Computed values

[HSE] Ba2CuGe3 (space group Fmmm, orthorhombic), neutral Cu antisite on the Ge site (site 1 of 2), 24-atom cell: density of states within about 0.4 eV of the Fermi level = 0.350 states/eV per atom
[HSE] Y6SbTe3S2 (space group C2/m), (010) surface, 6.2 Å film (remark: doubtful: it includes the strain energy of another functional's geometry): surface energy = 0.91 J/m²
[HISS] BaCu2Al (space group C2/m, monoclinic): theoretical band gap = 0.00 eV
[mBEEF] chalcopyrite cadmium tin arsenide (space group I-42d, tetragonal), Ag-on-Sn substitution, 1 in 8 (remark: doubtful: it includes the strain energy of another functional's geometry): substitution energy = 2.11 eV
[rMS-RPBEl] Mg4In5Ga (space group P-1, triclinic): density of states within about 0.4 eV of the Fermi level = 0.383 states/eV per atom
[r²SCAN] ZrNbZn6 (space group P4/mmm, tetragonal), neutral Zr vacancy defect, 32-atom cell: density of states within about 0.4 eV of the Fermi level = 0.547 states/eV per atom
[r²SCAN] CoCu (0001) surface (space group R-3m, rhombohedral), 16.4 Å film: theoretical band gap = 0.00 eV
[GGA-PBEsol] Mg2HfGa5 (100) surface (space group I4/mmm, tetragonal), 6.0 Å film: work function = 4.05 eV
[HSEsol] RuCoPbO6 (11-20) surface (space group P312, trigonal), 5.0 Å film: theoretical band gap = 1.86 eV
[HSE] LiNbO3-type ZnSnO3 (space group R3c): theoretical widest gap near the Fermi level = 3.146 eV, theoretical gap between filled and empty levels = 3.146 eV [lab value: band gap = 3.4 eV]
[rMS-RPBEl] Pd2InAl, (110)-oriented film, about 9 Å thick, with Ga for the outermost Al: work function = 4.45 eV
[DD-RSH-CAM] K2PtCl6-type potassium hexahydridosilicate, Cl-on-H substitution, 1 in 24: theoretical widest gap near the Fermi level = 4.681 eV, theoretical gap between filled and empty levels = 4.681 eV
[r²SCAN] Heusler MgNi2In (space group Fm-3m, cubic): lattice constant a = 6.118 Å [lab value: a = 6.167 Å (Cu2MnAl type)]
[HSE] SrScP (100) surface (space group P4/nmm, tetragonal), 22.9 Å film: density of states within about 0.2 eV of the Fermi level = 0.545 states/eV per atom
[SCAN+rVV10] La3Ir4P4 (space group Immm, orthorhombic): density of states within about 0.4 eV of the Fermi level = 0.337 states/eV per atom
[r²SCAN+SOC] La2Pd4AuAl3 (space group P-4m2), neutral Au-on-Al antisite (5-fold site), 40-atom cell: density of states within about 0.4 eV of the Fermi level = 0.559 states/eV per atom
[HSE] BaSi2TeO8 (space group C2/m, monoclinic), Al-on-Si substitution, 1 in 6: theoretical widest gap near the Fermi level = 2.574 eV, theoretical gap between filled and empty levels = 2.574 eV, net spin moment of the cell = 1 μB, largest spin moment on one atom = 0.783 μB
[r²SCAN] Ga6AlP7 (space group I-4m2, tetragonal), In-on-Ga substitution (site 1 of 3), 8.33% In: lattice constant a = 3.879 Å, lattice constant c = 38.38 Å, mean distance from the doped site to its 4 nearest neighbours = 2.505 Å, change in volume per atom = 1.744 %
[GGA-PBEsol] InGa3Al6As6Sb4 (space group C2, monoclinic): energy of formation = -0.23 eV per atom
[rVV10] Ca2PbI6 (space group P-31m): lowest optical phonon at the zone centre (negative if imaginary) = 24.17 cm⁻¹
[r²SCANh] BaMgBiH (space group P3m1, trigonal): theoretical widest gap near the Fermi level = 2.321 eV, theoretical gap between filled and empty levels = 2.321 eV
[HSE] CdHg4S2Se3 (space group Imm2, orthorhombic): mean electron mass = 0.03 electron masses
[GGA-PBEsol] LaPdBi2, (101)-oriented film, about 8 Å thick (on the ordered crystal's own axes), with As for the outermost Bi (remark: doubtful): density of states within about 0.2 eV of the Fermi level = 0.385 states/eV per atom
[PBEsol+SOC] NiHgF6 (space group R-3, rhombohedral), Ga-on-Hg substitution, 1 in 4: net spin moment of the cell = 1.008 μB, largest spin moment on one atom = 0.277 μB, largest orbital moment on one atom, in size = 0.015 μB
[r²SCAN] Sc3CP (space group Cmcm), (110) surface, 10.0 Å film: density of states within about 0.2 eV of the Fermi level = 0.788 states/eV per atom
[r²SCAN] Nb5Cr4Al (110) surface (space group P4/mmm, tetragonal), 8.8 Å film: mean distance to the nearest neighbour = 2.580 Å, distance between the film's outermost nuclei = 7.080 Å, shortest distance between two atoms = 2.481 Å
[BEEF-vdW] In8PAs6Sb (space group Cm): theoretical gap between filled and empty levels = 0.000 eV
[LDA] 2H-niobium disulfide (space group P6_3/mmc, hexagonal), Li-on-Nb substitution, 1 in 8 (remark: doubtful: it includes the strain energy of another functional's geometry): substitution energy = 3.33 eV
[HSE] ThPt2 (001) surface (space group I4/mmm, tetragonal), 21.5 Å film: density of states within about 0.2 eV of the Fermi level = 0.266 states/eV per atom
[PET-OMat-S (machine-learned potential)] MnIr3 (space group P6_3/mmc, hexagonal) (remark: not the ground state): volume = 13.8 Å³ per atom
[rSCAN] SnPt3S4Se4 (space group P-3m1) (remark: doubtful: it includes the strain energy of another functional's geometry): energy of formation = -0.41 eV per atom
[r²SCAN+rVV10+SOC] Ru5AuGa6 (space group Immm), (001) surface, 6.4 Å film: work function = 4.87 eV